Simulation summary

formula, symmetry, case, method, remark, Λph at 50% cumulative κph [nm]
indium gallium zinc oxide (ZnInGaO4), No. 160, "As substitutional on Ga (As(Ga)), modeled as ordered, q = +2 defects at 1E20/cm³, 300 K, single-mode relaxation-time approximation, no phonon scattering by electrons or holes", r2SCAN + T-matrix and Boltzmann transport, "this method missed its lab check on dopants that give free carriers; the defect's scattering is probably a little low; the real, disordered material conducts heat much less well", 190